GGA-PBEsol gives Cl diffusion along the Σ17 (530)[001] symmetric tilt grain boundary in bcc Mo (remark: the same calculation in r2SCAN missed its lab check) a segregation energy from its most stable site in bulk Mo (negative if bound) of -1.70 eV.